Calculated properties

## Sc4InAl [P-6m2], +1.5% shear strain between [0001] and [1-100]
LDA (VWN) results
DOS near EF (about ±0.2 eV): 1.425 states/eV per atom

## HfPt2Se3Te3 [P3m1, #156]
rVV10 results
remark: without LO-TO splitting
top zone-centre optical mode: 205 cm^-1